Compound  Space group  Method  Remark  B_0 [GPa]
Ta2TiO6  P42/mnm, tetragonal  PBEsol  doubtful  214
Pt2Pd5  C2/m, monoclinic  EAM (force field)  -  242
SrPtZn  P-62m  PBEsol  -  72
Fe4Si5Ge3  C2  PET-OMat-S (machine-learned potential)  -  124
Co7Ni  Fm-3m, cubic  SevenNet-l3i5 (machine-learned potential)  -  135
BaVRuO6  P312, trigonal  CHGNet 0.3.0 (machine-learned potential)  not the ground state  71
Ba2Sc2O2Te3  C2/m  SevenNet-0 (machine-learned potential)  -  34
Co2Pd2Ni3  R3m, rhombohedral  MACE-MPA-0 (machine-learned potential)  -  191